## Mg4Pd3In [P4/mmm]
r²SCAN+D3(BJ) results
density of states within about 0.2 eV of the Fermi energy: 0.326 states/eV per atom